Calculated properties

Ba2SrZn2Ga2 (space group R-3m) by HISS => calculated electronic band gap 0.00 eV
tetragonal Zn4AuCa5 (space group P4/mmm), V_Ca^{0} (site 2 of 3), calculated in a cell of 40 atoms by DFT-r2SCAN => mean outward displacement of first-shell atoms from the defect site -0.810 angstrom, max. displacement of host atoms 0.813 angstrom
CuAlF6 (space group R-3) by DFT-r2SCAN => highest spin magnetic moment among all atomic sites 1.205 Bohr magnetons, median photon energy of the optical transitions 3.499 eV
pyrite-type GeN2 (space group Pa-3), C substituting for N, 1 in 16 by DFT-HSE06 (remark: doubtful: it includes the strain energy of another functional's geometry) => ΔE_sub 2.00 eV
tetragonal dinickel boride (Ni2B) (space group I4/mcm), S_B, 1 in every 8 substituted by DFT-r2SCAN => ΔE_sub 1.34 eV
MnCo2Ge (space group Fm-3m), Cu substituting for Ge, 1 in 8 by r2SCAN+rVV10 => ΔE_sub 2.06 eV
ScInAlN3 (space group C2/c) by r2SCAN+D3(BJ) => calculated widest band gap in the vicinity of the Fermi level 2.358 eV, calculated gap between the highest occupied and lowest unoccupied levels 2.358 eV
K2ZrF6 (space group C2/c), Br substituting for F (5-fold site), 1 in 24 by DFT-HSE06 => unit cell dimension a 6.716 angstrom, length of lattice vector b 11.87 angstrom, lattice parameter c 7.072 angstrom, average nearest-neighbor distance at the doped site 2.743 angstrom, per-atom volume change ΔV/V_0 5.767 %
orthorhombic Pt5RuTi2 (space group Pbam) by r2SCAN+SOC => average DOS within approximately ±0.4 eV of the Fermi level 0.502 states/eV per atom
hexagonal ZnFrAs (space group P-6m2), Ag_Zn, 1 in every 12 substituted by DFT-PBEsol => ΔE_sub 0.82 eV
orthorhombic Pd2PtFe3 (110) (space group Pmmm), slab thickness = 6.5 Å by DFT-PBEsol (remark: doubtful) => degree of spin polarisation around E_F -58.27 %
hexagonal In3AuRh2Y3 (space group P-62m), Cd_In, 11.1% Cd substitution by DFT-HSE06 => average DOS within approximately ±0.4 eV of the Fermi level 0.520 states/eV per atom